Calculated properties

| Compound | Symmetry | System | Theory | Remark | Summed spin population Σρ(Hf) [electrons] | Summed spin population Σρ(La) [electrons] | Summed spin population Σρ(O) [electrons] | Summed spin population Σρ(P) [electrons] | Summed spin population Σρ(Si) [electrons] |
|---|---|---|---|---|---|---|---|---|---|
| hafnium(IV) silicate | I41/amd | substitutional P impurity at the Si site next to a substitutional La impurity at the Hf site (PSi–LaHf), q = -1, S = 1/2, approximately C1 symmetry | PBEsol on HSE06 geometries | this charge is never the stable one | 0.06 | 0.00 | 0.47 | 0.45 | 0.02 |